Computed values

formula  case  method  remark  shortest bond length Al-O [Å]  longest bond length Al-O [Å]
bare amorphous Al2O3  surface Al atom (bonded to 4 O; 2.4 Å below the adsorbate-free surface's top heavy atom) beside reacted HfCl4 (split into Cl3Hf (on Al and O) and Cl (on Al)), coverage 0.90 per nm²  r²SCAN+rVV10  one small patch, and a learned potential made the glass; other products may be lower  1.73  1.80